formula; case; theory; remark; log10 of the first-order rate constant in s⁻¹ for barrier crossing from the adsorbed state at 300 °C; log10 of the first-order rate constant in s⁻¹ for barrier crossing from the adsorbed state at 400 °C
α-cristobalite SiO2(101) with 4.9 single silanols per nm²; "reaction O-Si(NMe2)3* + H2O → O-Si(NMe2)2(OH)* + HNMe2 (co-reactant's ligand exchange; following O-H* + Si(NMe2)4 → O-Si(NMe2)3* + HNMe2; the grafted Si is bonded to one O of the surface), 1.63 nm² cell"; transition-state theory on HSE06-D3(BJ)//r2SCAN+rVV10 with a CCSD(T) cluster correction; r2SCAN+rVV10 missed its lab check on barriers; 0.2; 1.8